* 4H-CSi (P6_3mc, No. 186), nearest-neighbor Al(Si)–C(Si) pair, 4H polytype, charge 0, spin 1/2, on the quasi-cubic site of Si and the quasi-cubic site of Si, about C1 symmetry, nucleus: C with 4 Si at 1.88 to 1.90 Å, 2.99 Å from the atom with the most spin: r2SCAN on HSE06 geometries integrated spin magnetization in the atom's Voronoi volume 0.074 electrons